crystal & space group & method & remark & energy of formation [eV per atom] \\
\hline
BiCaKO5Sr & Imm2 & PBEsol+D3(BJ) & doubtful: it includes the strain energy of another functional's geometry & -2.11 \\
NV2Zn & P63/mmc & PET-MAD-S 1.6 (machine-learned potential) & - & -0.76 \\